Simulation summary

Formula & System & Theory & Remark & Adsorption free energy in the harmonic approximation at 200 °C and 10 Pa [eV] & Adsorption free energy in the harmonic approximation at 300 °C and 10 Pa [eV] & Adsorption free energy in the harmonic approximation at 400 °C and 10 Pa [eV] \\
\hline
CH$_{3}$CCH adsorbate on IrSi(011) with Si termination, indexed with axes b < a < c & - & r2SCAN+rVV10//rev-vdW-DF2 & the same calculation in rev-vdW-DF2 missed its lab check on binding energies & -1.18 & -0.90 & -0.63 \\
Co(Me-amd)2 adsorbed on Al/Co-terminated CoAl(110) & Me-amd: N,N'-dimethylacetamidinate & rev-vdW-DF2 & this method missed its lab check on binding energies & -1.65 & -1.23 & -0.82 \\
AlH2I adsorbed on Al/Ni-terminated NiAl(110) & - & RPBE//rev-vdW-DF2 & the same calculation in rev-vdW-DF2 missed its lab check on binding energies & -0.12 & 0.15 & 0.41 \\
CoF$_{2}$ adsorbate on CoSi$_{2}$(111), Si-terminated & - & r2SCAN+rVV10//rev-vdW-DF2 & the same calculation in rev-vdW-DF2 missed its lab check on binding energies; some starts fell apart, so it may be short-lived & -1.87 & -1.61 & -1.35 \\
AlH2(CH3CH(CH3)O) adsorbed on Al-terminated γ-TiAl(110) & - & optB88-vdW//rev-vdW-DF2 & the same calculation in rev-vdW-DF2 missed its lab check on binding energies; some starts fell apart, so it may be short-lived & -0.96 & -0.67 & -0.39 \\
iPr-dad adsorbed on Ni/Si-terminated NiSi(111) & iPr-dad: 1,4-diisopropyl-1,4-diazabutadiene & rev-vdW-DF2 & this method missed its lab check on binding energies; the surface itself rearranges & -1.85 & -1.51 & -1.18 \\
BH$_{2}$Cl adsorbed on the Mo(321) surface & - & rev-vdW-DF2 & this method missed its lab check on binding energies; some starts fell apart, so it may be short-lived & -1.40 & -1.13 & -0.88 \\
CO$_{2}$/MoSi$_{2}$(110) (tetragonal phase, Mo/Si-terminated) & - & rev-vdW-DF2 & this method missed its lab check on binding energies & 0.25 & 0.51 & 0.76 \\
C$_{2}$H$_{4}$ on Co/Si-terminated CoSi(100) & - & r2SCAN+rVV10//rev-vdW-DF2 & the same calculation in rev-vdW-DF2 missed its lab check on binding energies; the slab's lower magnetic state isn't used & -0.26 & -0.03 & 0.21 \\
CH$_{2}$CHCHCH$_{2}$ on N/Ti-terminated TiN(100) & - & rev-vdW-DF2 & this method missed its lab check on binding energies & 0.22 & 0.50 & 0.77 \\
SiHF$_{3}$ adsorbed on the W(110) surface & - & optB88-vdW//rev-vdW-DF2 & the same calculation in rev-vdW-DF2 missed its lab check on binding energies; some starts fell apart, so it may be short-lived & 0.81 & 1.03 & 1.24 \\
SiCl$_{3}$N(CH$_{3}$)$_{2}$ adsorbate on PtSi(011) with Si termination, indexed with axes b < a < c & - & r2SCAN+rVV10//rev-vdW-DF2 & the same calculation in rev-vdW-DF2 missed its lab check on binding energies & 0.36 & 0.66 & 0.95 \\